Simulation summary

Formula; Space group; Case; Method; Remark; Result
gas-phase dissociation SnEt3⁻ → SnEt2 + C2H5⁻; -; -; ωB97M-V//ωB97X-D3(BJ); not checked against measurements; dissociation energy at 0 K 3.39 eV
NbAs; I41md; free-standing 1.18 nm thick (001) film, 8 atomic layers, unlike faces with the top one Nb-terminated, with 8.3 Cl atoms/nm² adsorbed in an ordered layer on the top face; DFT-r2SCAN; -; "relaxed interlayer spacing (layers 1 and 2 from the top) 1.003 Å; relaxed interlayer spacing (layers 2 and 3 from the top) 1.952 Å; relaxed interlayer spacing (layers 3 and 4 from the top) 0.993 Å"